DFT results

We ran PBE on the (11-20) surface of LaYO3 (lanthanum yttrium oxide) [P3m1, no. 156] (film thickness 7.6 Å) (remark: doubtful: it includes the strain energy of another functional's geometry) and found that its γ_surf is 1.04 J m-2.
When a neutral silicon vacancy defect (VSi) (site 2 of 5) in GeSi4 [Cm, no. 8] (in the silicon-rich limit, using a cell of 30 atoms) is calculated with PBEsol (remark: doubtful), the defect formation enthalpy ΔH_f is 3.40 eV.
When InAlAsSb [R3m, no. 160] is calculated with PBE, the lattice parameter a is 3.934 Å and the lattice parameter c is 21.38 Å.
We ran PBE+D3(BJ) on a neutral tellurium-on-tungsten antisite defect (TeW) (site 3 of 4) in W4Se7Te [P3m1, no. 156] (cell size N_atoms = 36) and found that its average outward breathing displacement of the defect's nearest neighbours is 0.249 Å and its displacement d_max of the most displaced host atom is 0.542 Å.
We ran optB88-vdW on a sheet of WMoSe3Te [Pmn21] (1 layer) and found that its theoretical bandgap energy is 1.37 eV.
We ran SevenNet-l3i5 (machine-learned potential) on TaNiAl2 (100) [I-4m2, no. 119] (film thickness 7.5 Å) and found that its γ_surf is 1.81 J m-2.
When W2Ti2C3Si [P-3m1, no. 164] is calculated with rev-vdW-DF2, the density of states within about 0.4 eV of the Fermi energy is 0.400 states/eV per atom.
We ran HSE06@PBE on gallium replacing lead (GaPb) (site 1 of 2) in Pb2WMoO8 [C2, no. 5] (1 in every 4 substituted) and found that its theoretical widest DOS gap near the Fermi level E_F is 1.521 eV, its theoretical HOMO-LUMO energy gap ΔE_HL is 1.502 eV, its total spin moment per cell is 1 Bohr magnetons and its maximum spin magnetic moment on a single atom is 0.333 Bohr magnetons.
When Si4C2SnGe [Pm] is calculated with PBE, the atomic volume is 17.0 Å³ per atom.
When gallium replacing aluminum (GaAl) in MgAu2Al [P6_3/mmc, no. 194] (1 in every 8 substituted) is calculated with PBE, the density of states within about 0.4 eV of the Fermi energy is 0.227 states/eV per atom.
When InGaSSe [R3m, no. 160] is calculated with r2SCAN+D4, the theoretical bandgap energy is 0.97 eV.
When Cd2SSe [P4/mmm, no. 123] is calculated with r²SCAN (remark: doubtful), the density of states within about 0.4 eV of the Fermi energy is 0.051 states/eV per atom.